Simulation summary

| formula | space group | case | functional | remark | result |
|---|---|---|---|---|---|
| W2IrCo2Si4 | P3m1 | - | PBEsol | - | heat of formation -0.28 eV atom⁻¹ |
| Lu2FeGaC | P4/mmm | - | optB86b-vdW | - | computed band gap E_g 0.00 eV |
| FeCo2Ni9 | P4/mmm | - | PBEsol+DMFT | - | largest long-lived d-shell local moment in the paramagnetic state 2.482 μB; largest instantaneous d-shell magnetic moment 2.718 μB |
| NaAgI6 | P-1 | +1.5% biaxial strain in the (001) plane | r²SCAN | - | conduction-band effective mass 1.45 m₀ |
| ZnGeSb | P-3m1 | - | r²SCAN | - | heat of formation 0.07 eV atom⁻¹ |
| In2Al4P3Sb3 | P-4m2 | lattice parameters set to Ga2Al4P3Sb3 values | N12-SX | - | computed band gap E_g 1.16 eV |
| IrCoIn2 | P4/mmm | - | r²SCAN | - | net spin moment 0.22 μ_B/atom |
| Y4Pd2ZnGa | R-3m | - | r²SCAN | - | heat of formation -0.71 eV atom⁻¹ |
| WTa2Si2C5 | R3m | - | optB88-vdW | doubtful: it includes the strain energy of another functional's geometry | heat of formation 0.10 eV atom⁻¹ |
| L12 Pt3Ge | Pm-3m | - | PBEsol | - | heat of formation -0.26 eV atom⁻¹ |
| Y3ScBi4O12 | Pm | - | PBEsol | - | atomic volume 14.8 A^3/atom |
| TiPd | P4/nmm | lattice parameters set to TiAg values | r²SCAN | - | density of electronic states g(E) within roughly 0.2 eV on either side of the Fermi level 0.852 states/eV per atom; Fermi-surface average of v_F 2.946 10⁵ m/s |